First-principles data

Compound & Space group & System & lab value & Theory & Remark & Result \\
\hline
Pt3S3Se3SnTe2 & Pm & - & - & DFT (PBEsol) & - & density of states within about 0.4 eV of the Fermi level 0.194 states/eV per atom \\
Ag5O6Pb2 & P-31m & neutral Pb_Ag defect (6-fold site), 26-atom cell, from the pure elements & - & DFT-LDA & doubtful: it includes the strain energy of another functional's geometry & defect formation energy -0.52 eV \\
ordered SnS0.5Se1.5 & P3m1 & Bi_Sn defect (next to 6 Se), 12.5% Bi & - & HSE06 hybrid DFT & - & calculated gap between filled and empty levels 0.000 eV \\
Co3In2S2 & R-3m & neutral H_i defect, 28-atom cell & - & DFT (PBEsol) & - & largest shift of a host atom 0.205 Å \\
Lu4S5O & C2 & - & - & DFT (PBEsol) & - & mean electron mass 0.72 electron masses \\
AuBr3Cs perovskite & I4/mmm & (100) face, 4.0 Å film & - & DFT (PBE) & - & ionization potential 5.56 eV \\
MgZrO3 & R3c & (11-20) surface, 8.0 Å film & - & HSE06@PBE & - & ionization potential 7.79 eV \\
shandite Ni3S2Sn2 & - & P_S defect, 12.5% P & - & DFT (PBE) & - & lattice constant a 5.517 Å; lattice constant c 13.29 Å; mean distance from the doped site to its 3 nearest neighbours 2.193 Å; change in volume per atom -0.800 % \\
CSi3 & P21/m & - & - & DFT-LDA & - & energy of formation 0.67 eV per atom \\
S3SeSnTi & P3m1 & Sb_Sn defect, 1 in 4 & - & r2SCAN0 & doubtful & net spin moment of the cell 0.500 μB; largest spin moment on one atom 0.106 μB \\
C2SiTi & P3m1 & substitutional vanadium on the Si site (site 2 of 2), under +2% of biaxial strain in the (0001) plane (on the ordered crystal's own axes), 25% V & - & revTPSS & doubtful: the moment doesn't fit the electron count, so bands are partly filled on this k-mesh & net spin moment of the cell 0.740 μB; largest spin moment on one atom 0.428 μB \\
ZrFePdSi2 & I-4m2 & - & - & DFT (PBE) & - & lattice constant a 3.860 Å; lattice constant c 9.966 Å \\
indium monoantimonide (InSb) & - & (110)-oriented slab, about 11 Å thick & - & DFT-LDA & - & electron affinity 4.19 eV \\
ordered Hf0.5Ti0.5N & P4/mmm & (110) face, 8.7 Å film & - & DFT (PBE) & - & work function 2.38 eV \\
CoHfSi & - & (110)-oriented slab, about 8 Å thick (on the ordered crystal's own axes), with Pt for the outermost Co & - & DFT (PBEsol) & - & density of states within about 0.2 eV of the Fermi level 0.768 states/eV per atom \\
B2K3NbO12Ta2 & Amm2 & - & - & MACE-MPA-0 (machine-learned potential) & - & volume 13.6 Å³ per atom \\
As4Ca4GaLi & Cm & (010) face, 4.2 Å film & - & DFT (PBE) & - & mean distance to the nearest neighbour 2.631 Å; distance between the film's outermost nuclei 5.185 Å; shortest distance between two atoms 2.356 Å \\
Ga2InO6Sc & P-3m1 & Al_Ga defect, 1 in 6 & - & DFT (PBEsol) & - & lattice constant a 3.300 Å; lattice constant c 11.85 Å; mean distance from the doped site to its 5 nearest neighbours 1.868 Å; change in volume per atom -0.960 % \\
AlAsGeSe & P4/mmm & (110) face, 8.2 Å film & - & DFT (PBE) & doubtful & surface energy 0.28 J/m² \\
ordered ScMg0.5Zn0.5AlO4 & Imm2 & - & - & DFT-LDA & - & mean distance from Mg to its 4 nearest neighbours 1.975 Å \\
Hf2N3Nb & Cmcm & - & - & DFT (PBEsol) & - & volume 11.1 Å³ per atom \\
Co2HfSi2 & I4/mmm & In_Si defect, 25% In & - & DFT (PBE) & - & density of states within about 0.4 eV of the Fermi level 0.681 states/eV per atom \\
chalcopyrite AgInS2 & I-42d & (110) surface, 8.2 Å film & bulk AgInS2 (chalcopyrite, I-42d): band gap 1.9 eV (direct, at unspecified low temperature, electroreflectance) & HSE06@PBE & - & calculated band gap 2.19 eV \\
Os & P63/mmc & Al substituting for Os, 1 in 36 & - & PW91 & doubtful & density of states within about 0.4 eV of the Fermi level 0.615 states/eV per atom \\